Computed values

| Formula | Space group | System | Method | Remark | Formation energy [eV/atom] |
|---|---|---|---|---|---|
| hexagonal VSn2 | P6422 | - | MACE-MPA-0 (machine-learned potential) | - | 0.20 |
| MoV | Cmmm | - | MACE-MPA-0 (machine-learned potential) | - | -0.10 |
| monoclinic ordered Hf0.25Ti0.75O2 | P2/c | ordered, space group P2/c, 25% unlike pairs | PBEsol | - | -3.26 |
| Ba3SnI8 | P3m1 | - | MACE-MPA-0 (machine-learned potential) | doubtful: it includes the strain energy of another functional's geometry | -1.59 |
| 3R-MoSSe | R3m | - | rev-vdW-DF2 | - | -0.84 |
| trigonal Al3N2P | P3m1 | - | SevenNet-l3i5 (machine-learned potential) | - | -0.88 |
| orthorhombic ordered In1.5Al0.5TlSb3 | C222 | - | PBEsol | - | 0.01 |
| hexagonal AgNiZn | P-62m | - | r2SCAN | - | 0.13 |
| tetragonal ordered In0.5Ga0.5Se | P4/ncc | - | PBEsol | doubtful: it includes the strain energy of another functional's geometry | -0.52 |
| hexagonal WCoGe | P-62m | - | PET-OMat-S (machine-learned potential) | - | 0.05 |
| trigonal Zn3S2Se | P3m1 | - | MACE-MPA-0 (machine-learned potential) | - | -0.77 |
| orthorhombic TiTaRu2 | Pmma | - | MACE-MPA-0 (machine-learned potential) | - | -0.54 |